Computed values

Compound & Case & Theory & Remark & Result \\
\hline
AlN(0001), with NH2 on three in four of the top Al atoms and NH3 on the rest, carrying the product of N-H* + RuCp2 → N-Ru(C5H5)* + CpH & reaction Ru(C5H5)* + H2 → RuH* + CpH, 1.00 nm² slab cell, gas phase at 10 Pa & transition-state theory on HSE06-D3(BJ)//r2SCAN+rVV10 & not checked against measurements; a structure isn't fully relaxed; an approximate top, which may be no true saddle; the polar slab has an unscreened field; the product can fall back, so it assumes a further step that takes 1 s; the reference surface relaxed to a lower form; the saddle covers only part of the step & log10 of the net turnover frequency in s⁻¹ at 150 °C, neglecting competing reactions -23.9; log10 of the net turnover frequency in s⁻¹ at 250 °C, neglecting competing reactions -21.3; log10 of the net turnover frequency in s⁻¹ at 350 °C, neglecting competing reactions -17.3; log10 of the net turnover frequency in s⁻¹ at 450 °C, neglecting competing reactions -14.0 \\
a-SiO2 in the dried state (surface concentration of free OH: 1.4/nm²) with Si sites that are strained and exposed & reaction Ru(tmm)(CO)3 → Ru(tmm)(CO)2* + CO (Ru(tmm)(CO)3 = tricarbonyl(trimethylenemethane)ruthenium) at a full inhibitor layer of (dimethylamino)trimethylsilane (bound by SiMe3(NMe2) → SiC3H9* + C2H6N*; 0.7 per nm²), 1.45 nm² slab cell, gas phase at 10 Pa & transition-state theory on rev-vdW-DF2//r2SCAN+rVV10 & not checked against measurements; one patch of a glass that a learned potential made; the slab has a lower form; with estimated vibrations & log10 of the net turnover frequency in s⁻¹ at 150 °C, neglecting competing reactions -13.1; log10 of the net turnover frequency in s⁻¹ at 250 °C, neglecting competing reactions -10.8; log10 of the net turnover frequency in s⁻¹ at 350 °C, neglecting competing reactions -9.2 \\
pristine Ru(0001) & reaction Ru(tmm)(CO)3 → C7H5O3Ru* + H* (by C-H scission; Ru(tmm)(CO)3 = tricarbonyl(trimethylenemethane)ruthenium) at a full inhibitor layer of imidazole (bound by imidazole → C3H3N2* + ½ H2; 4.4 per nm²), less one molecule per cell,, 1.57 nm² slab cell, gas phase at 10 Pa & transition-state theory on r2SCAN+rVV10 & not checked against measurements; assumes that the H is carried off; the top may be a constrained point on the way into the layer; with estimated vibrations & log10 of the net turnover frequency in s⁻¹ at 150 °C, neglecting competing reactions 1.1; log10 of the net turnover frequency in s⁻¹ at 250 °C, neglecting competing reactions 0.7; log10 of the net turnover frequency in s⁻¹ at 350 °C, neglecting competing reactions 0.4 \\
clean TiN(100) & reaction Hf(MeCp)2Me2 → Hf(MeCp)2Me* + Me* (Hf(MeCp)2Me2 = dimethylbis(methylcyclopentadienyl)hafnium), 1.78 nm² slab cell, gas phase at 10 Pa & transition-state theory on rev-vdW-DF2//r2SCAN+rVV10 & this method missed its lab check on sticking probabilities; from a constrained structure, not a true saddle; its electronic state is in doubt; the product can fall back, so it assumes a further step that takes 1 s; with estimated vibrations & log10 of the net turnover frequency in s⁻¹ at 150 °C, neglecting competing reactions -8.6; log10 of the net turnover frequency in s⁻¹ at 250 °C, neglecting competing reactions -10.0; log10 of the net turnover frequency in s⁻¹ at 350 °C, neglecting competing reactions -10.9; log10 of the net turnover frequency in s⁻¹ at 450 °C, neglecting competing reactions -11.5 \\
pristine Mo(110) & reaction MoCl5 → MoCl4* + Cl* at a full inhibitor layer of (dimethylamino)dimethyl(octyl)silane (bound by SiMe2(nOct)(NMe2) → SiC12H28N* + ½ H2; 2.6 per nm²), 1.54 nm² slab cell, gas phase at 10 Pa & transition-state theory on optB88-vdW//r2SCAN+rVV10 & not checked against measurements; a product has no bond to the surface, and might desorb; each molecule is taken to wait as the bound ion; from a constrained structure, not a true saddle; the adsorbed precursor is ionized, so this holds only at about one per cell; the product can fall back, so it assumes a further step that takes 1 s; with estimated vibrations & log10 of the net turnover frequency in s⁻¹ at 250 °C, neglecting competing reactions -4.2; log10 of the net turnover frequency in s⁻¹ at 400 °C, neglecting competing reactions -0.6; log10 of the net turnover frequency in s⁻¹ at 550 °C, neglecting competing reactions 0.6 \\
Si0.5Ge0.5(100)-(2×1), with one H on each dimer atom & reaction Si-H* + MoOCl4 → Si-Cl* + MoHOCl3, 1.22 nm² cell, gas at 10 Pa & transition-state theory on HSE06-D3(BJ)//r2SCAN+rVV10 & r2SCAN+rVV10 missed its lab check on sticking probabilities; a higher saddle may lie on the way; a lower path may exist; an electron probably moves on adsorption; its electronic state is in doubt; one random arrangement of the alloy & log10 of the net turnover frequency in s⁻¹ at 150 °C, neglecting competing reactions 3.5; log10 of the net turnover frequency in s⁻¹ at 250 °C, neglecting competing reactions 2.7; log10 of the net turnover frequency in s⁻¹ at 350 °C, neglecting competing reactions 2.2; log10 of the net turnover frequency in s⁻¹ at 450 °C, neglecting competing reactions 1.8 \\
amorphous HfO2 at an OH density of 6.7 per nm² with adsorbed Ru(chd)(CO)2*, formed by loss of CO from Ru(chd)(CO)3 & reaction Ru(chd)(CO)2* + H2 → Ru(chd)(CO)2(H2) (which leaves the surface), 1.19 nm² slab cell, gas phase at 10 Pa & transition-state theory on optB88-vdW//r2SCAN+rVV10 & not checked against measurements; one patch of a glass that a learned potential made & log10 of the net turnover frequency in s⁻¹ at 150 °C, neglecting competing reactions -3.4; log10 of the net turnover frequency in s⁻¹ at 250 °C, neglecting competing reactions -1.2; log10 of the net turnover frequency in s⁻¹ at 350 °C, neglecting competing reactions 0.2; log10 of the net turnover frequency in s⁻¹ at 450 °C, neglecting competing reactions 0.9 \\
wurtzite-type CoO(0001) surface with a bridging OH coverage of 5.7 nm⁻² (model of the native oxide of Co) & reaction [C6H6N]* + Ru(tmm)(CO)3 → [C6H6N]Ru(tmm)(CO)2* + CO (Ru(tmm)(CO)3 = tricarbonyl(trimethylenemethane)ruthenium) at a full inhibitor layer of aniline (bound by aniline + OH* → C6H6N* + H2O; 3.6 per nm²), 1.40 nm² slab cell, gas phase at 10 Pa & transition-state theory on HSE06-D3(BJ)//r2SCAN+rVV10 & not checked against measurements; from a constrained structure, not a true saddle; the final products' energy is unknown; with estimated vibrations & log10 of the net turnover frequency in s⁻¹ at 150 °C, neglecting competing reactions -43.3; log10 of the net turnover frequency in s⁻¹ at 250 °C, neglecting competing reactions -35.2; log10 of the net turnover frequency in s⁻¹ at 350 °C, neglecting competing reactions -29.6 \\
pristine Cu(111) & reaction Ru(chd)(CO)3 → Ru(chd)(CO)2* + CO* (Ru(chd)(CO)3 = tricarbonyl(1,3-cyclohexadiene)ruthenium) at a full inhibitor layer of acetylacetone (enol) (bound by Hacac → C5H7O2* + ½ H2; 2.7 per nm²), 1.48 nm² slab cell, gas phase at 10 Pa & transition-state theory on r2SCAN+rVV10 & not checked against measurements; an unconfirmed saddle; the inhibitors move aside, over an unknown barrier; with estimated vibrations & log10 of the net turnover frequency in s⁻¹ at 150 °C, neglecting competing reactions -5.0; log10 of the net turnover frequency in s⁻¹ at 250 °C, neglecting competing reactions -4.4; log10 of the net turnover frequency in s⁻¹ at 350 °C, neglecting competing reactions -4.4 \\
pristine W(110) & reaction C4H9S* → C4H8 + SH* at a full inhibitor layer of butanethiol (bound by BuSH → C4H9S* + ½ H2; 6.1 per nm²), 1.48 nm² supercell & transition-state theory on r2SCAN+rVV10 & this method missed its lab check on layers' densities and losses; the loss may only thin the layer; with estimated vibrations & log10 of the net turnover frequency in s⁻¹ at 150 °C, neglecting competing reactions -12.0; log10 of the net turnover frequency in s⁻¹ at 250 °C, neglecting competing reactions -7.3; log10 of the net turnover frequency in s⁻¹ at 350 °C, neglecting competing reactions -4.0; log10 of the net turnover frequency in s⁻¹ at 450 °C, neglecting competing reactions -1.7 \\
pristine Pt(111) & reaction C2H3O2* → CH3* + CO2 at a full inhibitor layer of acetic acid (bound by AcOH → C2H3O2* + ½ H2; 7.2 per nm²), 1.67 nm² supercell & transition-state theory on optB88-vdW//r2SCAN+rVV10 & r2SCAN+rVV10 missed its lab check on layers' densities and losses; a higher saddle may lie on the way; faster ways of decomposing weren't searched & log10 of the net turnover frequency in s⁻¹ at 150 °C, neglecting competing reactions -15.5; log10 of the net turnover frequency in s⁻¹ at 250 °C, neglecting competing reactions -10.0; log10 of the net turnover frequency in s⁻¹ at 350 °C, neglecting competing reactions -6.2; log10 of the net turnover frequency in s⁻¹ at 450 °C, neglecting competing reactions -3.5 \\
W native oxide, modeled as a-WO3 with 4.1 OH/nm² & reaction Si(nPr)(OMe)3 → Si(nPr)(OMe)2* + OMe* (Si(nPr)(OMe)3 = trimethoxy(propyl)silane), 1.46 nm² slab cell, gas phase at 10 Pa & transition-state theory on HSE06-D3(BJ)//r2SCAN+rVV10 & r2SCAN+rVV10 missed its lab check on sticking probabilities; a higher saddle may lie on the way; an unconfirmed saddle; from a constrained structure, not a true saddle; one patch of a glass that a learned potential made; the product can fall back, so it assumes a further step that takes 1 s; with estimated vibrations & log10 of the net turnover frequency in s⁻¹ at 150 °C, neglecting competing reactions -3.7; log10 of the net turnover frequency in s⁻¹ at 250 °C, neglecting competing reactions -6.3; log10 of the net turnover frequency in s⁻¹ at 350 °C, neglecting competing reactions -8.2; log10 of the net turnover frequency in s⁻¹ at 450 °C, neglecting competing reactions -9.6 \\
Mo native oxide, modeled as a-MoO3 with 4.1 OH/nm² & reaction O-H* + Ru(EtCp)2 → O-Ru(EtCp)* + EtCpH (Ru(EtCp)2 = bis(ethylcyclopentadienyl)ruthenium) at a full inhibitor layer of aniline (bound by aniline + OH* → C6H6N* + H2O; 2.7 per nm²), 1.46 nm² slab cell, gas phase at 10 Pa & transition-state theory on rev-vdW-DF2//r2SCAN+rVV10 & not checked against measurements; a higher saddle may lie on the way; a surface atom is drawn up, over an unknown barrier; no saddle was found; one patch of a glass that a learned potential made; the products lie above the transition state; with estimated vibrations & log10 of the net turnover frequency in s⁻¹ at 150 °C, neglecting competing reactions -15.2; log10 of the net turnover frequency in s⁻¹ at 250 °C, neglecting competing reactions -11.4; log10 of the net turnover frequency in s⁻¹ at 350 °C, neglecting competing reactions -8.9 \\
pristine NiSi(010) in the Pnma setting, where b is the smallest lattice parameter & reaction Hf(NMe2)4 → C8H23HfN4* + H* (by C-H scission; Hf(NMe2)4 = tetrakis(dimethylamido)hafnium) at a full inhibitor layer of aniline (bound by aniline → C6H6N* + H*; 2.7 per nm²), 1.13 nm² slab cell, gas phase at 10 Pa & transition-state theory on r2SCAN+rVV10 & not checked against measurements; assumes that the H is carried off; the slab has a lower form; with estimated vibrations & log10 of the net turnover frequency in s⁻¹ at 150 °C, neglecting competing reactions -14.0; log10 of the net turnover frequency in s⁻¹ at 250 °C, neglecting competing reactions -12.9; log10 of the net turnover frequency in s⁻¹ at 350 °C, neglecting competing reactions -12.1 \\
Si(100)-(2×1), with one H on each dimer atom, carrying the product of Si-H* + MoO2Cl2 → Si-MoO2Cl* + HCl (with one of its O inserted into a bond of the surface) & reaction MoOCl(μ-O)* + H2 → MoHO(μ-O)* + HCl, 1.18 nm² slab cell, gas phase at 10 Pa & transition-state theory on r2SCAN+rVV10 & not checked against measurements; a barrierless path may exist; a lower path may exist; a spin crossing wasn't calculated; a structure isn't fully relaxed; the precursor's own reaction is doubtful & log10 of the net turnover frequency in s⁻¹ at 150 °C, neglecting competing reactions -12.2; log10 of the net turnover frequency in s⁻¹ at 250 °C, neglecting competing reactions -9.1; log10 of the net turnover frequency in s⁻¹ at 350 °C, neglecting competing reactions -7.0; log10 of the net turnover frequency in s⁻¹ at 450 °C, neglecting competing reactions -5.6 \\
amorphous Ta2O5 with 4.7 OH per nm², carrying the product of O-H* + MoO2Br2 → O-MoO2Br* + HBr & reaction MoO2Br* + H2 → MoHO2* + HBr, 1.27 nm² cell, gas at 10 Pa & transition-state theory on rev-vdW-DF2//r2SCAN+rVV10 & not checked against measurements; one patch of a glass that a learned potential made; the adsorbed and transition states count from slightly different forms of the surface; the precursor's own reaction is doubtful; the slab has a lower form & log10 of the net turnover frequency in s⁻¹ at 150 °C, neglecting competing reactions -14.9; log10 of the net turnover frequency in s⁻¹ at 250 °C, neglecting competing reactions -11.6; log10 of the net turnover frequency in s⁻¹ at 350 °C, neglecting competing reactions -9.3; log10 of the net turnover frequency in s⁻¹ at 450 °C, neglecting competing reactions -7.7 \\
β-Si3N4(0001) terminated with 6.0 Cl/nm² and 6.0 NH/nm² & reaction N-H* + HfCp(NMe2)3 → N-Hf(C5H5)(NMe2)2* + HNMe2 (HfCp(NMe2)3 = (cyclopentadienyl)tris(dimethylamido)hafnium), 1.50 nm² slab cell, gas phase at 10 Pa & transition-state theory on HSE06-D3(BJ)//r2SCAN+rVV10 & r2SCAN+rVV10 missed its lab check on sticking probabilities; a higher saddle may lie on the way; an unconfirmed saddle; an upper limit; the final products' energy is unknown; the product isn't quite the equation's; with estimated vibrations & log10 of the net turnover frequency in s⁻¹ at 150 °C, neglecting competing reactions -39.4; log10 of the net turnover frequency in s⁻¹ at 250 °C, neglecting competing reactions -33.1; log10 of the net turnover frequency in s⁻¹ at 350 °C, neglecting competing reactions -28.8; log10 of the net turnover frequency in s⁻¹ at 450 °C, neglecting competing reactions -25.7 \\